Computed values

transition-state theory on r²SCAN+rVV10 (no better than guessing on published processes) predicts that the initial uptake of bis(ethylcyclopentadienyl)ruthenium after the inhibitor tris(dimethylamino)(methyl)silane (100 Pa; a full layer wherever it stays) on Cu(111) (bare) versus SiOCH, represented by methylated amorphous SiO2 with 2.8 Si–CH3 and 1.4 OH per nm² (gas-phase precursor at a pressure of 10 Pa) (remark: this method missed its lab check on sticking probabilities; first steps on ideal surfaces, not a film's selectivity; one patch of a glass that a learned potential made; the limits are for a further step that takes 1 s or no time; the slab may have a lower form; this approach missed its lab check on selectivity; uptake on Cu(111) may be too high) has a lower limit of log10 of the uptake rate on Cu(111) over that on SiOCH (150 °C) of 27.0 and a upper limit of log10 of the uptake rate on Cu(111) over that on SiOCH (150 °C) of 29.4.